baddeleyite (ZrO2), point defect N_O, charge +4, at a 3-fold site of O, C1 symmetry, local vibrational mode: the highest of 2; r2SCAN; fraction of the mode's kinetic energy localized on the defect's N atom 0.61; squared amplitude of the normalised mass-weighted eigenvector on one O atom at a distance of 1.35 Å from the defect N 0.25; squared amplitude of the normalised mass-weighted eigenvector on one O atom at a distance of 1.37 Å from the defect N 0.14